Computed values

SOGGA gives monoclinic BaSrSnTe3 [C2, monoclinic] (remark: doubtful: it includes the strain energy of another functional's geometry) a mixing enthalpy with respect to C2/c Ba2SnTe3 and C2/c Sr2SnTe3 of 9.649 meV/atom.